We ran r2SCAN+rVV10 on one H2O molecule in amorphous phase of Al2SiO5 (at one cell's bottleneck, in a ring of 5 Al, 3 Si and 8 O atoms, centred 1.45 Å from the nearest atom of the undisturbed glass, closest contact H to O 1.65 Å) (remark: a learned potential made the glass; bonds of the glass change; for the intact gas, which may also react with the glass; one of the path's saddles is unconfirmed, so the barrier may be too low; a lower path may be missing) and found that its diffusion jump length λ is 2.1 Å, its maximum displacement of any glass atom between the initial and final states of the hop is 1.5 Å, its E_m of that single hop from its higher-energy site (coarser settings) is 0.56 eV and its single-hop migration barrier from the deeper site (coarser settings) is 1.09 eV.
We ran r2SCAN+rVV10 on one Ar atom in amorphous GeSe (at one cell's bottleneck, in a ring of 11 Ge and 5 Se atoms, centred 1.83 Å from the nearest atom of the undisturbed glass, closest contact Ar to Se 3.00 Å) (remark: a learned potential made the glass; the top is approximate, as no saddle converged) and found that its diffusion jump length λ is 4.3 Å, its maximum displacement of any glass atom between the initial and final states of the hop is 1.0 Å, its E_m of that single hop from its higher-energy site (coarser settings) is 0.52 eV and its single-hop migration barrier from the deeper site (coarser settings) is 1.30 eV.
When one Ar atom in amorphous La2Si2O7 (at one cell's bottleneck, in a ring of 2 La, 2 Si and 4 O atoms, centred 1.89 Å from the nearest atom of the undisturbed glass, closest contact Ar to O 2.49 Å) is calculated with r2SCAN+rVV10 (remark: a learned potential made the glass; bonds of the glass change), the diffusion jump length λ is 5.7 Å, the maximum displacement of any glass atom between the initial and final states of the hop is 1.1 Å, the E_m of that single hop from its higher-energy site (coarser settings) is 1.22 eV and the single-hop migration barrier from the deeper site (coarser settings) is 2.37 eV.
When one He atom in amorphous phase of SnO2 (at one cell's bottleneck, in a ring of 4 Sn and 4 O atoms, centred 1.56 Å from the nearest atom of the undisturbed glass, closest contacts He to O 1.96 Å and He to O 1.98 Å) is calculated with r2SCAN+rVV10 (remark: a learned potential made the glass), the diffusion jump length λ is 4.6 Å, the maximum displacement of any glass atom between the initial and final states of the hop is 0.3 Å, the E_m of that single hop from its higher-energy site (coarser settings) is 0.75 eV and the single-hop migration barrier from the deeper site (coarser settings) is 1.36 eV.
We ran r2SCAN+rVV10 on one N2 molecule in amorphous phase of Zr2Al2O7 (at the bottleneck in one periodic cell, closest contact 2.17 Å between N of the gas and O of the glass, opening centred 1.51 Å from the nearest atom of the undisturbed structure) (remark: a learned potential made the glass; bonds of the glass change; for the intact gas, which may also react with the glass; the gas is partly an ion, which semilocal DFT favours; a lower path may be missing) and found that its diffusion jump length λ is 0.7 Å, its maximum displacement of any glass atom between the initial and final states of the hop is 1.7 Å, its E_m of that single hop from its higher-energy site (coarser settings) is 0.70 eV and its single-hop migration barrier from the deeper site (coarser settings) is 0.94 eV.
When one CO molecule in amorphous phase of GeS2 (at the bottleneck in one periodic cell, closest contact 3.21 Å between C of the gas and S of the glass, opening centred 2.85 Å from the nearest atom of the undisturbed structure) is calculated with r2SCAN+rVV10 (remark: a learned potential made the glass; the barrier is only a lower bound for its path), the diffusion jump length λ is 2.4 Å, the maximum displacement of any glass atom between the initial and final states of the hop is 0.3 Å, the E_m of that single hop from its higher-energy site (coarser settings) is 0.84 eV and the single-hop migration barrier from the deeper site (coarser settings) is 0.92 eV.
We ran r2SCAN+rVV10 on one Kr atom in amorphous phase of Ga2O3 (at one cell's bottleneck, in a ring of 5 Ga and 5 O atoms, centred 1.58 Å from the nearest atom of the undisturbed glass, closest contact Kr to Ga 2.58 Å) (remark: a learned potential made the glass; bonds of the glass change; a lower path may be missing) and found that its diffusion jump length λ is 2.5 Å, its maximum displacement of any glass atom between the initial and final states of the hop is 1.0 Å, its E_m of that single hop from its higher-energy site (coarser settings) is 0.29 eV and its single-hop migration barrier from the deeper site (coarser settings) is 1.41 eV.
We ran r2SCAN+rVV10 on one HF molecule in amorphous SiOₓ with x = 1.5 (modelled as Si44O66) (at one cell's bottleneck, in a ring of 7 Si and 7 O atoms, centred 2.33 Å from the nearest atom of the undisturbed glass, closest contact H to O 1.53 Å) (remark: the glass is a bond-switching model) and found that its diffusion jump length λ is 3.6 Å, its maximum displacement of any glass atom between the initial and final states of the hop is 0.4 Å, its E_m of that single hop from its higher-energy site (coarser settings) is 0.14 eV and its single-hop migration barrier from the deeper site (coarser settings) is 0.45 eV.
We ran r2SCAN+rVV10 on one Ar atom in amorphous phase of As2Se3 (at the bottleneck in one periodic cell, closest contact 3.10 Å between Ar of the gas and Se of the glass, opening centred 2.15 Å from the nearest atom of the undisturbed structure) (remark: a learned potential made the glass; one of the path's saddles is unconfirmed, so the barrier may be too low; a lower path may be missing; the top is approximate, as no saddle converged) and found that its diffusion jump length λ is 5.0 Å, its maximum displacement of any glass atom between the initial and final states of the hop is 1.4 Å, its E_m of that single hop from its higher-energy site (coarser settings) is 0.15 eV and its single-hop migration barrier from the deeper site (coarser settings) is 0.86 eV.
We ran r2SCAN+rVV10 on one Cl2 molecule in SiO2 glass with six Si atoms per OH group (represented by Si36O75H6) (at the bottleneck in one periodic cell, closest contact 2.31 Å between Cl of the gas and H of the glass, opening centred 0.73 Å from the nearest atom of the undisturbed structure) (remark: the glass is a bond-switching model) and found that its diffusion jump length λ is 2.0 Å, its maximum displacement of any glass atom between the initial and final states of the hop is 0.5 Å, its E_m of that single hop from its higher-energy site (coarser settings) is 0.15 eV and its single-hop migration barrier from the deeper site (coarser settings) is 0.28 eV.